Calculated properties

When the gas-phase dissociative electron attachment e⁻ + BMe2(Me-amd) → BMe(Me-amd) + CH3⁻ (Me-amd: N,N'-dimethylacetamidinato) is calculated with r2SCAN-D4//ωB97X-D3(BJ) (remark: not checked against measurements), the thermodynamic threshold energy at 0 K is 3.28 eV.

When the gas-phase dissociative electron attachment e⁻ + LaCl2(OtBu) → LaCl(OtBu)⁻ + Cl is calculated with B2GP-PLYP-D3(BJ)//ωB97X-D3(BJ) (remark: not checked against measurements), the thermodynamic threshold energy at 0 K is 4.31 eV.

We ran B2GP-PLYP-D3(BJ)//ωB97X-D3(BJ) on the gas-phase dissociative ionization e⁻ + PdF(acac) → Pd(acac)⁺ + F + 2 e⁻ (acac: acetylacetonato) (remark: not checked against measurements) and found that its thermodynamic threshold energy at 0 K is 10.95 eV.

When the gas-phase reaction PCl2(hmds) + e⁻ → PCl2 + hmds⁻ (hmds: bis(trimethylsilyl)amido) is calculated with B2GP-PLYP-D3(BJ)//ωB97X-D3(BJ) (remark: not checked against measurements), the thermodynamic threshold energy at 0 K is 1.11 eV.